bare Ru(0001) surface, RuO4 adsorbed on a full inhibitor layer of 1-hexyne (bound by BuCCH → C6H9* + ½ H2; 6.3 per nm²), less one molecule per cell,, 1.57 nm² supercell
functional: r²SCAN+rVV10
remark: it binds more strongly between the inhibitors; the adsorbed precursor is ionized, so this holds only at about one per cell
shortest distance from the molecule's Ru to an inhibitor's H: 3.14 Å
height of the precursor's Ru above the undisturbed layer's top heavy atom: 1.9 Å
net Bader charge of the adsorbed molecule: -0.43 e

bare Cu(111) surface, bis(ethylcyclopentadienyl)ruthenium adsorbed on a full inhibitor layer of octylphosphonic acid (bound by OctPO3H2 → PC8H18O3* + ½ H2; 5.4 per nm²), less one molecule per cell,, 1.48 nm² supercell
functional: r²SCAN+rVV10
remark: the reference layer relaxed to a lower form
shortest distance from the molecule's Ru to an inhibitor's H: 3.10 Å
height of the precursor's Ru above the undisturbed layer's top heavy atom: 2.8 Å
net Bader charge of the adsorbed molecule: 0.02 e